crystal, symmetry, system, method, remark, result
rhombohedral NaSe2Tb, "R-3m, #166", -, PBEsol+SOC, -, highest spin moment of any atom 5.695 Bohr magnetons; largest absolute orbital contribution to an atom's magnetic moment 1.311 Bohr magnetons
Fe3Ni3C2, P312, 2 + 2 superlattice, PBEsol, doubtful: the differences between the cells may be largely numerical noise or rounding, highest spin moment of any atom 1.833 Bohr magnetons
ClCrS, -, two-dimensional crystal, LAK, -, highest spin moment of any atom 3.092 Bohr magnetons
GdAsO4, I41/amd, -, PBEsol+U, -, highest spin moment of any atom 6.849 Bohr magnetons
cubic HHoO, "F-43m, #216", -, HSE06, -, highest spin moment of any atom 3.936 Bohr magnetons
hexagonal MnSe, "P6_3/mmc, #194", -, HSEsol, not the ground state, highest spin moment of any atom 4.432 Bohr magnetons
tetragonal AlCoFeGaIr2Mn2, "P-4m2, #115", 2 + 2 superlattice, r2SCAN+rVV10, -, highest spin moment of any atom 3.507 Bohr magnetons
monoclinic C2CrHfN2Ti2, "Cm, #8", 2 + 2 superlattice, HSE06, -, highest spin moment of any atom 2.615 Bohr magnetons
tetragonal ClEuH, "P4/nmm, #129", -, HSEsol, -, highest spin moment of any atom 6.719 Bohr magnetons
KGdS2, R-3m, -, mBEEF, -, highest spin moment of any atom 6.840 Bohr magnetons
trigonal GdInO3, "P3m1, #156", 1 + 1 superlattice, PBEsol+SOC, -, highest spin moment of any atom 6.730 Bohr magnetons; largest absolute orbital contribution to an atom's magnetic moment 0.017 Bohr magnetons
1T-VTe2, P-3m1, -, HSEsol, -, highest spin moment of any atom 1.847 Bohr magnetons
trigonal Br3Cs2I3Mo, "P-3m1, #164", 2 + 2 superlattice, HSE06, -, highest spin moment of any atom 1.798 Bohr magnetons
tetragonal MgMnSe2, "P4/nmm, #129", 4 + 4 superlattice, HSE06, not the ground state, highest spin moment of any atom 4.560 Bohr magnetons
MnPtSe2S2, P2/m, 4 + 4 superlattice, r2SCAN+rVV10, -, highest spin moment of any atom 3.324 Bohr magnetons
MgMnW2O8, P-1, 2 + 2 superlattice, PBEsol, not the ground state, highest spin moment of any atom 4.064 Bohr magnetons
Sr2FeCuO4, C2/m, 2 + 2 superlattice, r2SCAN+rVV10, not the ground state, highest spin moment of any atom 2.592 Bohr magnetons
orthorhombic AgTi, "Pmma, #51", -, LDA, doubtful: the result may owe much to the strain of another method's geometry, highest spin moment of any atom 0.650 Bohr magnetons
orthorhombic CrMn2O8W, "Amm2, #38", 1 + 1 superlattice, HSE06, -, highest spin moment of any atom 4.485 Bohr magnetons
trigonal Ca2O3V, "P-3m1, #164", -, HSE06, not the ground state, highest spin moment of any atom 2.432 Bohr magnetons
trigonal Cs2I6Mo, "P-3m1, #164", -, HSE06, -, highest spin moment of any atom 1.826 Bohr magnetons
CaMnO2, Pmmn, 4 + 4 superlattice, HSE06, not the ground state, highest spin moment of any atom 4.583 Bohr magnetons
NpO2F2, -, sheet, BEEF-vdW, -, highest spin moment of any atom 1.108 Bohr magnetons
rhombohedral ErKO2, "R-3m, #166", -, HSE06, -, highest spin moment of any atom 2.955 Bohr magnetons